compound  symmetry  case  theory  remark  result
Tm-In compound Tm$_{13}$In$_2$  P$\bar{1}$, triclinic  (1$\bar{2}$1) surface  DFT-r2SCAN  -  surface formation energy 1.10 J/m2
tri-α-PbO2-type zinc tantalate  -  -  DFT-HSE06  or more  m$_e$* (HSE06, heaviest direction) 50 mₑ